orthorhombic Mg2ZnO3 in Immm ((010) plane strained biaxially by -2.4%) was studied in DFT (PBEsol), where its average volume per atom equals 9.2 A^3/atom.
Within rigid-ion Morse (force field), orthorhombic TiSiO4 in Cmmm ((010) plane strained biaxially by +1%) is found to have a min. optical phonon freq. at Γ (imag. as negative) of -88.90 cm-1.
monoclinic Hf3VAlSi3 in Pm (uniaxial [010] strain of +2.4%) was studied in DFT (PBEsol), where its lattice parameter along the a axis equals 5.184 angstrom, its b lattice parameter equals 3.810 angstrom, its cell parameter along the c axis equals 6.639 angstrom, its ρ equals 8.838 g/cc, its ⟨d_NN⟩ equals 2.556 angstrom and its d_min(V–first shell) equals 2.563 angstrom.
monoclinic La4C2N5 in C2/m was studied in PET-OMat-S (machine-learned potential), where its bulk modulus equals 135 GPa.
tetragonal SrTiO3 was studied in r2SCAN meta-GGA, where its min. optical phonon freq. at Γ (imag. as negative) equals -88.02 cm-1.
tetragonal Sn5Cu3O8 in P4mm ((001) plane strained biaxially by -1.5%) was studied in rev-vdW-DF2, where its electronic density of states near the Fermi level (within about 0.4 eV) equals 0.252 states/eV per atom, its strain energy equals 5.030 meV/atom and its mean in-plane normal stress in the tension-positive convention equals -3.113 GPa.
Within AM05, orthorhombic CsLuTi2O6 in Amm2 (at a pressure of 4.5 GPa) is found to have a harmonic mean of the directional hole effective masses of 1.415 mₑ.
Within DFT (PBEsol), RbPb2I5 in I4/mcm is found to have a lattice parameter along the a axis of 8.859 angstrom, a cell parameter along the c axis of 15.45 angstrom, a ρ of 6.214 g/cc, a ⟨d_NN⟩ of 3.243 angstrom, a d_min(Pb–first shell) of 3.138 angstrom and a maximum first-shell bond length around lead of 3.492 angstrom.
Within DFT (PBEsol), hexagonal SiGe in P6_3/mmc is found to have an electronic density of states near the Fermi level (within about 0.2 eV) of 0.370 states/eV per atom and an avg. Fermi velocity v_F of 11.29 10⁵ m/s.
Within PW91, a sheet of CoCl2 (+1.5% uniaxial strain along a shortest lattice vector) is found to have a net magnetization of 1.00 Bohr magnetons per atom.
Within MACE-MPA-0 (machine-learned potential), orthorhombic LuHfNO2 in Pmma is found to have a min. optical phonon freq. at Γ (imag. as negative) of -332.7 cm-1.
Within r2SCAN meta-GGA, hexagonal Pd4GeSn in P-6m2 (at a pressure of 7.5 GPa) is found to have a calculated bandgap of 0.00 eV.
trigonal Pb6S5Se in P-3m1 ((0001) plane strained biaxially by +4.5%) was studied in DFT (PBE), where its lattice strain perpendicular to the (0001) planes equals -4.570 %.
HfSiS in P4/nmm (-1% biaxial strain in the (001) plane) was studied in DFT (PBEsol) (remark: doubtful), where its maximum first-shell bond length around hafnium equals 2.778 angstrom.
Within HSE06+D3(BJ), orthorhombic GeSiO4 in Pmn2_1 is found to have a calculated bandgap of 4.97 eV.
trigonal Ga2PSb in P3m1 (at the lattice parameters of In2PSb) was studied in DFT (PBEsol), where its calculated bandgap equals 0.00 eV.